According to r2SCAN, NaInI₄ (sodium tetraiodoindate) (I4̄, no. 82) has a hole mass (harmonic mean over directions) of 1.327 m_e.